Simulation summary

We ran SevenNet-0 (machine-learned potential) on orthorhombic MoRu2IrO8 (molybdenum ruthenium iridium oxide) (space group Pmmm) and found that its lowest optical phonon at the zone centre (negative if imaginary) is 68.71 cm⁻¹.
When trigonal NaLi2H3 (sodium lithium hydride) (space group P-3m1) (-2% uniaxial strain along [11-20]) is calculated with WC, the calculated smallest direct gap is 3.647 eV.
We ran PBEsol on brannerite-type cadmium metavanadate (+3% biaxial strain in the (010) plane) and found that its mean electron effective mass is 1.65 m_e.
When HfSiO4 (space group Cmmm) (-2.4% biaxial strain in the (100) plane) is calculated with PBE, the longest distance from Si to its first shell of neighbours is 1.846 Å and the strain normal to the (100) plane is 1.301 %.
When double perovskite ScPb2SbO6 is calculated with PBE, the formation energy is -1.81 eV/atom.
When hexagonal intermetallic RhCu (space group P-6m2) is calculated with SevenNet-l3i5 (machine-learned potential), the bulk modulus is 198 GPa.
We ran PBEsol on tetragonal Ca2CdNiO6 (calcium cadmium nickel oxide) (space group P4/mmm) (on the lattice of Ca2CuNiO6) (remark: doubtful) and found that its largest spin moment on one atom is 0.222 μB.
We ran PET-OMat-S (machine-learned potential) on orthorhombic Zr5TiN6 (zirconium titanium nitride) (space group Pmmm) (-3% biaxial strain in the (001) plane, other dimensions held) and found that its energy relative to the unstrained cell is 40.19 meV/atom and its mean in-plane stress, positive in tension is -19.77 GPa.
When hexagonal FePtSb (iron platinum antimonide) (space group P-62m) is calculated with LAK, the net magnetic moment is 0.98 μB/atom.
We ran HSE06@PBE on hexagonal tungstic oxide (space group P6/mmm) (-1.6% uniaxial strain along [0001]) and found that its calculated band gap is 2.25 eV. As measured, WO3 (hexagonal, P6/mmm) has an optical gap of 3.17 eV (nanostructure, hydrothermal nanosheet film grown with 20% ethanol, UV-Vis Tauc plot).
We ran PBE on a sheet of MoTe2 (molybdenum(IV) telluride) (+6% uniaxial strain along a shortest lattice vector, other dimensions held) and found that its work function is 4.78 eV.
We ran r²SCAN on MgO (magnesia) (at 6 GPa) and found that its melting point is 3938 K. Experiment gives MgO (periclase, Fm-3m) at ambient pressure a melting point of 2800 °C, or 3073 K (approximate value).